Calculated properties

Calculations on AgFSeSn (P4/nmm) with SevenNet-0 (machine-learned potential) yield an average volume per atom of 21 Å^3/atom.

With GGA-PBEsol, we obtain for Mg2O3Sr (P-3m1) a frequency of the lowest Γ-point optical mode (negative values denote imaginary frequencies) of 133.0 cm⁻¹, a ⟨ε∞⟩ of 3.708, a mean coefficient of linear thermal expansion at T = 300 K of 13.57 ppm/°C, a CTE perpendicular to c at 300 K of 14.13 ppm/°C, a c-axis coefficient of thermal expansion (CTE) at 300 K of 12.44 ppm/°C and a Grüneisen γ(300 K) of 1.747.

Calculations on ordered In0.4Al0.6P0.2As0.8 (I-4m2) with DFT-LDA yield a bulk modulus B0 of 71 GPa.

With HSE, we obtain for ordered AgAlSeTe0.5S0.5 (P1) (remark: doubtful: it includes the strain energy of another functional's geometry) an energy of mixing ΔE_mix (reference states: AgAlSeTe and AgAlSeS, both in space group Cc) of 10.50 meV atom⁻¹.

Calculations on SnSiSe4 (P-1) with PET-OMat-S+D3(BJ) (machine-learned potential) yield an average volume per atom of 24 Å^3/atom.

With Stillinger-Weber (force field), we obtain for HgS3Se3Zn5 (P3m1) an average volume per atom of 22 Å^3/atom.

Calculations on Nb4RuMo3 (P4/mmm) with r²SCAN yield a density of 9.578 g/cc, a ⟨dNN⟩ of 2.772 Å, a cell length a of 3.205 Å, a unit cell dimension c of 12.84 Å and a ⟨d⟩ from the Ru site to its 8 NNs of 2.775 Å.

With GGA-PBEsol, we obtain for CaGaLuSi (Amm2) a frequency of the lowest Γ-point optical mode (negative values denote imaginary frequencies) of 102.3 cm⁻¹, an EPC constant λ of 0.438 and a mean free path le of conduction electrons at 300 K of 3.760 nm.

Calculations on AlGeTa6 (Pm-3) with HSE (remark: doubtful: it includes the strain energy of another functional's geometry) yield an E_form of -0.2 eV per atom.

With r²SCAN+D3(BJ), we obtain for ordered Rb0.5Na0.5LiSe (P4mm) (on the lattice of RbNaLi2S2) a calculated Eg (direct) of 2.840 eV.

Calculations on Au3RhV4 (I4/mmm) with r²SCAN (remark: doubtful: the cells may be in different spin or electronic states, so their differences needn't come from the stated change) yield a DOS within ~0.2 eV of EF of 0.881 states/eV per atom.

Calculations on In2MgS3Se (P1) (+3.6% uniaxial strain along [100]) with r²SCAN yield a frequency of the lowest Γ-point optical mode (negative values denote imaginary frequencies) of 77.93 cm⁻¹, a ⟨ε∞⟩ of 5.051 and a zero-frequency electronic refractive index (directional average) of 2.247.

With r²SCAN, we obtain for FeOSc3 (Pm-3m) (-1% biaxial strain in the (111) plane) a frequency of the lowest Γ-point optical mode (negative values denote imaginary frequencies) of 123.3 cm⁻¹.

Calculations on CHf3N3Ta (P3m1) with GGA-PBEsol yield an E_form of -1.4 eV per atom.

Calculations on Ag2S4SiZn (I-4) with HISS yield a calculated Eg (direct) of 3.603 eV. In the lab, Ag2S4SiZn (Pc) shows an optical gap of 3.28 eV.

Calculations on Ta5Mo (Cmmm) with LAK yield a calculated band gap Eg of 0.0 eV.

Calculations on MgNi2Ta (P4/mmm) with HSE (remark: doubtful: it includes the strain energy of another functional's geometry) yield an E_form of -0.2 eV per atom.

Calculations on GaInS2Te (Cc) with vdW-DF-cx yield an E_form of -0.5 eV per atom.

With GGA-PBEsol, we obtain for O3SnSr (Imma) (+0.75% shear strain between [010] and [100]) a total energy per atom referenced to zero strain of 0.116 meV atom⁻¹ and a τ of 0.382 GPa.

With r²SCAN, we obtain for Li2MgSSe3Sn (P1) an orientationally averaged effective hole mass (harmonic average) of 0.641 mₑ.

Calculations on AsCuNa2S4 (I-42m) with HSEsol (remark: without LO-TO splitting) yield a highest Γ-point phonon frequency of 414 cm⁻¹.

With HSE, we obtain for AgCsPo (P4/nmm) (+1% biaxial strain in the (001) plane) an average volume per atom of 39 Å^3/atom.

Calculations on Cd2HgSeS2 (Imm2) with PBEsol+D3(BJ) yield a calculated band gap Eg of 0.4 eV.

Calculations on ordered Zr0.5Ti0.5Cu2In (P4/mmm) with r²SCAN yield an average volume per atom of 16 Å^3/atom.

Calculations on AlLuO8Ta2 (Imm2) with GGA-PBEsol yield a frequency of the lowest Γ-point optical mode (negative values denote imaginary frequencies) of 53.08 cm⁻¹, a ⟨ε∞⟩ of 4.939, an average lattice thermal conductivity at 300 K of 4.663 W m⁻¹ K⁻¹, a mean κ_lat of the monoisotopic crystal at T = 300 K of 4.663 W m⁻¹ K⁻¹ and a zero-frequency electronic refractive index (directional average) of 2.222.

Calculations on AgF6PbRb (P312) with HSE yield an average volume per atom of 21 Å^3/atom.

With PET-MAD-S 1.6 (machine-learned potential), we obtain for MgPtSn (F-43m) a frequency of the lowest Γ-point optical mode (negative values denote imaginary frequencies) of 131.9 cm⁻¹.

Calculations on CoLa3Sn (Pm-3m) (-1.6% biaxial strain in the (111) plane) with GGA-PBEsol (remark: without LO-TO splitting) yield a highest Γ-point phonon frequency of 143 cm⁻¹.

Calculations on Cd2MgSc6Zn3 (Cmmm) with PET-MAD-S 1.6 (machine-learned potential) yield a vt (polycrystal) of 2.815 km/s and a Debye temperature (elastic) of 341.3 K.

With GFN1-xTB (tight binding), we obtain for ordered W0.75Mo0.25Se2 (P-6m2) (+2.4% biaxial strain in the (0001) plane, other dimensions held) (remark: doubtful: it relaxed to a cell whose proportions differ from the given one's by over 8%) a calculated band gap Eg of 0.7 eV.

With r²SCAN, we obtain for Ba2Bi2O2S3 (C2/m) (-1.5% biaxial strain in the (100) plane) (remark: without LO-TO splitting) a highest Γ-point phonon frequency of 572 cm⁻¹.

With GGA-PBEsol, we obtain for Mo2Ti3Zn (P4/mmm) an average volume per atom of 15 Å^3/atom.